{"formula": "NaCl(100)/cubic PbTiO3(100) interface, coincidence cell 2", "xc": "r2SCAN+rVV10", "ideal work of separation [J m⁻²]": 0.386, "shortest interatomic distance across the interface [Å]": 2.53, "interface dipole [eV]": -0.0797}
{"formula": "Nb5Si3(110)/BaTe(100) interface, coincidence cell 2", "xc": "r2SCAN+rVV10", "remark": "this method failed a lab check: work of separation", "ideal work of separation [J m⁻²]": 1.38}
{"formula": "hexagonal BN(0001)/AgAlS2(101) interface", "xc": "r2SCAN+rVV10", "ideal work of separation [J m⁻²]": 0.278, "shortest interatomic distance across the interface [Å]": 3.20, "interface dipole [eV]": -0.347}
{"formula": "Fm-3m Cu(111) on P63/mmc Sr(0001)", "xc": "r2SCAN+rVV10", "ideal work of separation [J m⁻²]": 2.05, "shortest interatomic distance across the interface [Å]": 2.77, "contact potential difference V_CPD [eV]": 2.24}
{"formula": "Li(110)/V(110) interface", "xc": "r2SCAN+rVV10", "ideal work of separation [J m⁻²]": 2.16, "shortest interatomic distance across the interface [Å]": 2.87, "contact potential difference V_CPD [eV]": -1.66}
{"formula": "Mo(110)/N-terminated Ta2N(−12−11)", "xc": "r2SCAN+rVV10", "ideal work of separation [J m⁻²]": 4.27, "W_ad (capped at 2γ_metal) [J m⁻²]": 4.27, "wetting angle [degrees]": 74.5, "separation between the metal and substrate slabs [Å]": 1.48}
{"formula": "CaO(100)/RbLaO2(10-14) interface", "xc": "r2SCAN+rVV10", "ideal work of separation [J m⁻²]": 0.539, "shortest interatomic distance across the interface [Å]": 2.49, "interface dipole [eV]": 0.650}
{"formula": "Pt(110)/SrIn2O4(001) interface", "xc": "r2SCAN+rVV10", "remark": "this method failed a lab check: work of separation", "ideal work of separation [J m⁻²]": 1.94}
{"formula": "monoclinic HfO2(111)/Ag2ZnSnS4(110) interface", "xc": "r2SCAN+rVV10", "ideal work of separation [J m⁻²]": 0.789, "shortest interatomic distance across the interface [Å]": 2.00, "interface dipole [eV]": -0.428}
{"formula": "LiF(100)/HfSiO4(100) interface", "xc": "r2SCAN+rVV10", "ideal work of separation [J m⁻²]": 0.887, "shortest interatomic distance across the interface [Å]": 1.85, "interface dipole [eV]": -2.26}
{"formula": "Ta2C(10-10)/SrS(100) interface, coincidence cell 2", "xc": "r2SCAN+rVV10", "remark": "this method failed a lab check: work of separation", "ideal work of separation [J m⁻²]": 1.31}
{"formula": "BaF2(110)/AgGaS2(101) interface", "xc": "r2SCAN+rVV10", "ideal work of separation [J m⁻²]": 0.612, "shortest interatomic distance across the interface [Å]": 1.84, "interface dipole [eV]": -2.29}
{"formula": "NbGe2(10-10)/AlAs(110) interface", "xc": "r2SCAN+rVV10", "remark": "this method failed a lab check: work of separation", "ideal work of separation [J m⁻²]": 1.50}
{"formula": "NaCl(100)/Ba2CaWO6(110) interface", "xc": "r2SCAN+rVV10", "ideal work of separation [J m⁻²]": 0.419, "shortest interatomic distance across the interface [Å]": 2.45, "interface dipole [eV]": 0.603}
{"formula": "KCl(100)/ZnCl2(010) interface", "xc": "r2SCAN+rVV10", "ideal work of separation [J m⁻²]": 0.404, "shortest interatomic distance across the interface [Å]": 2.41, "interface dipole [eV]": -2.70}
{"formula": "SnTe(100)/Rb2CaH4(001) interface", "xc": "r2SCAN+rVV10", "ideal work of separation [J m⁻²]": 0.357, "shortest interatomic distance across the interface [Å]": 2.91, "interface dipole [eV]": 1.84}
{"formula": "Fm-3m NaBr(100) on Pm-3m Mg3NF3(100), fit 2", "xc": "r2SCAN+rVV10", "ideal work of separation [J m⁻²]": 0.310, "shortest interatomic distance across the interface [Å]": 2.49, "interface dipole [eV]": 0.407}
{"formula": "TiN(100)/Nb(100) interface", "xc": "r2SCAN+rVV10", "ideal work of separation [J m⁻²]": 2.78, "shortest interatomic distance across the interface [Å]": 2.23, "contact potential difference V_CPD [eV]": -0.801}
{"formula": "ThRh3(100)/Cu(100) interface", "xc": "r2SCAN+rVV10", "ideal work of separation [J m⁻²]": 4.01, "shortest interatomic distance across the interface [Å]": 2.51, "contact potential difference V_CPD [eV]": 0.172}
{"formula": "Fm-3m Co2MnSi(110) on Cmcm Sr2Ta2O7(010)", "xc": "r2SCAN+rVV10", "remark": "this method failed a lab check: work of separation", "ideal work of separation [J m⁻²]": 0.841}
{"formula": "Si(111)/ScAlN2(010) [wurtzite (10-10)] interface", "xc": "r2SCAN+rVV10", "ideal work of separation [J m⁻²]": 2.31, "shortest interatomic distance across the interface [Å]": 1.80, "interface dipole [eV]": 2.98}
{"formula": "MgO(100)/BaHfN2(001) interface", "xc": "r2SCAN+rVV10", "ideal work of separation [J m⁻²]": 0.725, "shortest interatomic distance across the interface [Å]": 2.32, "interface dipole [eV]": 1.85}
{"formula": "Fm-3m Ar(100) on Fm-3m LiF(100)", "xc": "r2SCAN+rVV10", "ideal work of separation [J m⁻²]": 0.0919, "shortest interatomic distance across the interface [Å]": 3.65, "interface dipole [eV]": 0.0531}
{"formula": "PbClF(001)/cubic SrZrO3(100) interface, coincidence cell 3", "xc": "r2SCAN+rVV10", "ideal work of separation [J m⁻²]": 0.582, "shortest interatomic distance across the interface [Å]": 2.15, "interface dipole [eV]": 1.66}